First-principles data

With r²SCAN ΔSCF on r²SCAN+rVV10 geometries, we obtain for an N atom (in C4H12NSi; bonded to 2 C and Si, and to Hf of the surface) of the adsorbed product of the step SiH2(NEt2)2 → SiH2(NEt2)* + NEt2* on clean monoclinic HfO2(-111) surface (coverage 0.76 × 10¹⁴ cm⁻²) (remark: its lab check passed, but had no case like this; the product may have lower forms) a binding energy Eb of the nitrogen 1s level with respect to the vacuum level of the surface without adsorbates (calibrated to one measured line) of 404.34 eV.
With HSE06, we obtain for Fe interstitial impurity inside a free-standing octahedral (1T) PtSe2 monolayer a thermodynamically stable charge state with the Fermi level at mid-gap of 0.00 e, a most positive thermodynamically stable charge of 1 e and a minimum stable defect charge q_min of -1 e.
With LDA, we obtain for polar orthorhombic (Pca21) ZrO2 with Ga on 3.12% of the cation sites and V on 3.12% of the cation sites (stress-free, one quasi-random Zr30GaVO64 cell) a mean static relative permittivity at constant strain of 28.0, an ε11^S (static, a = long axis) of 24.5, a static dielectric constant along b at fixed strain of 29.0 and a low-frequency dielectric constant along [001], the polar axis, at constant strain of 30.3.
Calculations on Ga on Zn's site next to N on O's site in wurtzite ZnO (P63mc) (charge +1, spin 1/2, about Cs symmetry, nucleus: O with 4 Zn at 1.93 to 2.00 Å, 3.31 Å from the atom with the most spin, mean of 2 alike) with r²SCAN on HSE06 geometries yield a ¹⁷O CQ of -0.50 MHz and a net unpaired spin inside the atomic Voronoi polyhedron of 0.023 electrons.